Calculated properties

When a (11-20)-oriented Hf4GaAsN2 surface [No. 187] (8.2 Å thick film) is calculated with HSE06, the D(E) averaged from about 0.2 eV below to about 0.2 eV above EF is 0.406 states/eV per atom.

When a (101)-oriented Au2In surface [No. 140] (11.4 Å thick film) is calculated with HSE12s (remark: doubtful: it includes the strain energy of another functional's geometry), the surface energy σ is 0.7 J/m².

When the (001) surface of Hf4AuS8 [F-43m] (5.2 Å film) is calculated with WC (remark: doubtful: it includes the strain energy of another functional's geometry), the surface energy σ is 0.6 J/m².

When MgLaRu [No. 157] is calculated with PBEsol, the D(E) averaged from about 0.4 eV below to about 0.4 eV above EF is 0.581 states/eV per atom.

When Sc3Co2Zn [No. 123] is calculated with vdW-DF (remark: doubtful: it includes the strain energy of another functional's geometry), the formation energy from the elements is -0.4 eV atom⁻¹.

When substitutional S on the Cl site (SCl) in Ba2H2O2ClI [No. 156] (1-in-4 replacement) is calculated with r2SCAN, the net μ_spin per cell is 0.996 μ_B and the maximum spin magnetic moment on a single atom is 0.424 μ_B.

We ran PBEsol on a (001)-oriented BaZnCl4 surface [No. 60] (10.2 Å thick film) and found that its CBM depth below vacuum is 2.9 eV.

When a (0001)-oriented MnPt3Sb8 surface [No. 148] (3.7 Å thick film) is calculated with PBEsol (remark: not the ground state), the average nearest-neighbour interatomic distance is 2.785 Å, the film thickness measured between the outermost atomic centers is 1.835 Å and the shortest interatomic distance is 2.781 Å.

When a neutral missing Nb atom (VNb) in CaNb2Ir2 [No. 139] (25-atom supercell, referenced to the pure elements) is calculated with PET-MAD-S 1.6 (machine-learned potential), the formation enthalpy is 2.0 eV.

We ran LDA on a (0001)-oriented In2Te3 surface [No. 167] (13.3 Å thick film) (remark: doubtful: it includes the strain energy of another functional's geometry) and found that its surface energy σ is 0.2 J/m².

When Ba2PtAuAl4 [No. 38] is calculated with PBEsol (remark: without LO-TO splitting), the highest-frequency Γ mode without LO–TO splitting is 336 cm-1.

We ran HSE06 on a 2D slab of Ge2SbS3 [No. 11] (2-layer-thick film) and found that its computed VBM–CBM gap is 0.0 eV.

When Cd2Zn2S3Se [No. 160] is calculated with Stillinger-Weber (force field), the elastic stiffness coefficient c44 is 36.96 GPa, the Poisson's ratio (Voigt–Reuss–Hill average) is 0.265, the longitudinal wave velocity of the polycrystalline aggregate is 5.084 km/s, the polycrystalline transverse sound velocity is 2.875 km/s and the elastic-constant Debye temperature TD is 334.4 K.

When the (110) surface of Nb5V [C2/m] (12.2 Å film) is calculated with HSE06 (remark: doubtful: it includes the strain energy of another functional's geometry), the surface energy σ is 2.4 J/m².

When Zn2CdO3 [No. 36] is calculated with HSE06@PBE, the computed VBM–CBM gap is 1.9 eV.

We ran HSE06 on a (100)-oriented MgLaSn surface [No. 129] (18.4 Å thick film) and found that its D(E) averaged from about 0.2 eV below to about 0.2 eV above EF is 0.615 states/eV per atom.

When a neutral Nb interstitial in NbWIrO9 [P3] (36-atom cell, from the pure elements) is calculated with LDA (remark: doubtful: it includes the strain energy of another functional's geometry), the formation enthalpy is -8.2 eV.

We ran HSE06 on a (10-10)-oriented La6RuSn2 surface [No. 189] (21.8 Å thick film) and found that its work function is 2.4 eV.

We ran rev-vdW-DF2 on a (11-20)-oriented ScSe surface [No. 187] (16.3 Å thick film) and found that its D(E) averaged from about 0.2 eV below to about 0.2 eV above EF is 1.114 states/eV per atom.

We ran HSE03 on Fe4Co2SnSi [No. 115] and found that its D(E) averaged from about 0.4 eV below to about 0.4 eV above EF is 0.353 states/eV per atom, its spin polarization near the Fermi level is -25.16 % and its maximum spin magnetic moment on a single atom is 3.181 μ_B.

We ran MACE-MPA-0 (machine-learned potential) on Co4Pt6Ni2CuAu3 [No. 1] and found that its polycrystalline transverse sound velocity is 1.960 km/s and its elastic-constant Debye temperature TD is 270.8 K.

When the (100) surface of ScRhCoSi2 [I-4m2] (3.8 Å film) is calculated with PBEsol, the work function is 4.6 eV.

We ran r2SCAN+D3(BJ) on a (100)-oriented NaLiSeO4 surface [No. 82] (13.2 Å thick film) and found that its ionisation energy is 7.8 eV.

We ran PBEsol on a neutral missing S atom (VS) (site 1 of 2) in Zn5S2SeTe2 [No. 8] (30-atom supercell, referenced to the pure elements) and found that its formation enthalpy is 3.6 eV.